DFT results

amorphous In-Zn oxide (In:Zn = 1:2), Zn atom (bonded to 4 O; 3.62 Å from the defect) at an O vacancy holding two H (charge +2; as one H on metal and a hydroxyl; the missing O was bonded to 1 In and 3 Zn; nearest metals Zn at 1.9 Å, Zn at 2.0 Å, In at 2.2 Å, Zn at 2.2 Å and Zn at 2.8 Å) by HSE06 on r2SCAN geometries (remark: such values missed their lab check; a learned potential made the glass) => C_Q(⁶⁷Zn) -9.9 MHz